r2SCAN run on MgCd₂S₃ (space group Imm2) finished: density-of-states mass of conduction electrons = 0.22 m_e, CB effective density of states at 300 K = 2.5e+18 cm⁻³, energy difference between the first and second conduction bands = 2.68 eV, mh* = 0.97 m_e, hole DOS effective mass = 1.6 m_e, Nv at 300 K = 5.2e+19 cm⁻³
r2SCAN+U run on BaTi₈O₁₆ (space group C2/c) finished: density-of-states mass of conduction electrons = 9.4 m_e, CB effective density of states at 300 K = 7.2e+20 cm⁻³, CB1–CB2 separation within the CBM spin channel = 0.00 eV, hole DOS effective mass = 20 m_e, Nv at 300 K = 2.3e+21 cm⁻³, splitting between the top valence band and the next same-spin band = 0.00 eV